Task: estimate the r2SCAN+rVV10 result for a C atom (in C4H11O2Si; bonded to 3 H and C; one of 2 alike) of the adsorbed product of the step O-Si(OEt)3* → O-SiH(OEt)2* + MeCH=O (earlier: Si(OEt)4 binds at O-H and loses OEt as EtOH) on α-cristobalite SiO2(101) with 4.9 single silanols per nm² (coverage 0.61 per nm²) (remark: the product may have lower forms).
Answer: d_C-H 1.09 Å, internuclear distance of the carbon-carbon bond 1.51 Å and vertical distance above the highest heavy atom of the adsorbate-free surface 1.8 Å

Task: estimate the r2SCAN+rVV10 result for a C atom (bonded to H and 2 C, and to Mo of the surface; C-C 1.44 to 1.45 Å, C-surface Mo 2.61 Å) of intact adsorbed NiCp2 on clean Mo(110) (θ = 0.89 nm⁻²) (remark: partly dissociated, with a bond stretched by over 18%; at best metastable, as a reacted form is lower).
Answer: d_C-H 1.08 Å and vertical distance above the highest heavy atom of the adsorbate-free surface 2.2 Å